Computed values

With RPBE, we obtain for the (1 0 0) surface plane of AlFe5Si4 in Cmmm, no. 65 a CH3 adsorption energy (RPBE) of 0.70 eV. With RPBE, we obtain for the (1 0 0) surface plane of PtPd2EuP in P4/nmm, no. 129 a CH3 adsorption energy (RPBE) of 0.50 eV, a RPBE adsorption energy of C of 2.94 eV and a C adsorption energy minus CH3 adsorption energy (RPBE) of 2.44 eV. With RPBE, we obtain for the (0 0 1) surface plane of NiHoSb2 in P4/nmm, no. 129 a CH3 adsorption energy (RPBE) of 0.79 eV and a RPBE adsorption energy of C of 3.51 eV. Calculations on the (110) surface of AcIrGaSn2 in Cmcm with RPBE yield a CH3 adsorption energy (RPBE) of 0.67 eV, a RPBE adsorption energy of C of 3.33 eV and a C adsorption energy minus CH3 adsorption energy (RPBE) of 2.66 eV. Calculations on the (1 0 1) surface plane of Sn4RhNi in P4/mmm, no. 123 with RPBE yield a CH3 adsorption energy (RPBE) of 0.93 eV. Calculations on the (0 0 1) surface plane of Ni3Eu2Sb4 in P-4m2, no. 115 with RPBE yield a CH3 adsorption energy (RPBE) of 0.82 eV, a RPBE adsorption energy of C of 3.21 eV and a C adsorption energy minus CH3 adsorption energy (RPBE) of 2.39 eV. Calculations on the (0001) surface plane of Sn2InPt2 in P63mc, no. 186 with RPBE yield a CH3 adsorption energy (RPBE) of 0.69 eV, a RPBE adsorption energy of C of 4.49 eV and a C adsorption energy minus CH3 adsorption energy (RPBE) of 3.80 eV. With RPBE, we obtain for the (0 0 1) surface plane of Co2GdGe2 in I4/mmm, no. 139 a CH3 adsorption energy (RPBE) of 0.68 eV, a RPBE adsorption energy of C of 3.02 eV and a C adsorption energy minus CH3 adsorption energy (RPBE) of 2.34 eV.